At the PBE+U level, BaPbTi2O6 (I4mm) (remark: doubtful) shows an electron effective mass of 0.74 m₀. At the r2SCAN level, tetragonal ordered Ti<sub>0.75</sub>Zr<sub>0.25</sub>O<sub>2</sub> (P-42m) shows a volumetric mass density of 4.925 g/cm^3, a mean nearest-neighbour distance of 1.908 Å, a lattice constant a of 4.862 Å, a length of lattice vector c of 5.174 Å and an average distance between Ti and its 4 nearest neighbours of 1.903 Å.